Computed values

1. Mg2NbN3 (312) (Cmcm, orthorhombic): r2SCAN meta-GGA ionization potential 5.39 eV
2. Cd5TeSe4 (Imm2, orthorhombic): r2SCAN+rVV10 formation energy -0.68 eV/atom
3. LiMgZnAlTe4 (I-4, tetragonal): HSE06 hybrid DFT computed least direct gap 3.06 eV
4. Au3IrOF4 (P-1, triclinic): r2SCAN meta-GGA (remark: the magnetic order is undecided) largest atomic moment 0.88 μB, magnetisation 0.15 T, size of the spin polarisation at Fermi level 78 %, lead of parallel spins over the best other order 2 meV per magnetic atom
5. Zr2PtSb4 (P2_1/m, monoclinic): r2SCAN+rVV10 formation energy -0.58 eV/atom
6. TaNi9Ga2 (001) (P4/mmm, tetragonal): r2SCAN meta-GGA surface energy 2.21 J/m2
7. GaC (P-1): r2SCAN+rVV10 formation energy 0.04 eV/atom
8. MgAlGeN3 (P21): r2SCAN meta-GGA formation energy -1.02 eV/atom
9. Er4Mn3Ni13B4 (Amm2, orthorhombic): DFT-LDA (remark: 4f moments left out) net moment per magnetic atom with spins free to turn 0.00 μB, magnetisation with spins free to turn 0.00 T
10. Na2MgMn2P2H2 (Cmce, orthorhombic): r2SCAN meta-GGA largest atomic moment 3.69 μB, magnetisation 0.00 T, lead of parallel spins over the best other order -569.8 meV per magnetic atom
11. V6SiN7 (R-3m, rhombohedral): r2SCAN meta-GGA (remark: the magnetic order is undecided) largest atomic moment 0.17 μB, magnetisation 0.04 T, size of the spin polarisation at Fermi level 51 %, lead of parallel spins over the best other order 0.0 meV per magnetic atom
12. AlVO(BO3) (Pnma, orthorhombic): r2SCAN+U density 3.93 g/cm³, energy above competing phases 36 meV/atom
13. Sr3WCr2MnCu2 (P-3m1, trigonal): r2SCAN meta-GGA formation energy 0.11 eV/atom
14. NbS (Pnma, orthorhombic): r2SCAN meta-GGA bulk modulus 130 GPa
15. V3WFe8Ga4 (Pm-3m, cubic): r2SCAN meta-GGA largest atomic moment 2.16 μB, magnetisation 0.00 T, size of the spin polarisation at Fermi level 0.00 %
16. Ti2Co3RhSn2 (Pn-3m, cubic), double counting: fixed, bands: pbesol, kelvin: 600: PBEsol+DMFT at 600 K with a fixed double counting, paramagnetic paramagnet's gap by DMFT 0.0 eV, mass enhancement by DMFT 2.17, electronic heat capacity coefficient γ by DMFT, per formula unit 54.9 mJ/(mol K²), paramagnet's largest lasting local moment along one axis by DMFT 0.67 μB, largest instantaneous local moment along one axis by DMFT 1.58 μB
17. Sr3SnSe4 (Pm-3m, cubic): the RPA on formation and cohesion (on r2SCAN's orbitals) cohesive energy by the RPA 4.05 eV per atom
18. Mn4ZnGa (P3m1, trigonal): r2SCAN meta-GGA formation energy -0.12 eV/atom
19. FeIrPd2 (I4/mmm, tetragonal): r2SCAN meta-GGA magnetic moment 1.27 μB/atom
20. ZnIn2SnO6 (Pcca): PET-MAD, harmonic, on a structure that the potential relaxed and DFT didn't lowest optical phonon at Γ (negative if imaginary) by a learned potential 82 cm⁻¹, highest phonon at Γ without the LO shift by a learned potential 665 cm⁻¹, lowest phonon among the waves that double the cell (negative if imaginary) by a learned potential 49 cm⁻¹, most imaginary phonon (negative, or 0 if there is none) by a learned potential 0 cm⁻¹, top of the phonon spectrum by a learned potential 680 cm⁻¹, mean phonon frequency by a learned potential 335 cm⁻¹
21. Th2Mo2O7 (Fd-3m): r2SCAN+U volume 13.7 Å³/atom
22. MoMn (Fd-3m, cubic): r2SCAN meta-GGA formation energy 0.11 eV/atom
23. SbO(PO4) (C2/c, monoclinic): r2SCAN+rVV10 shear modulus 51 GPa, Young's modulus 131 GPa
24. Mg4Hf4V3N11 (C2/m, monoclinic): r2SCAN meta-GGA shear modulus 168 GPa, Young's modulus 400 GPa